Task: estimate the HSE result for AuSc3 in #223.
Answer: DOS near E_F (about ±0.2 eV) 0.635 states/eV per atom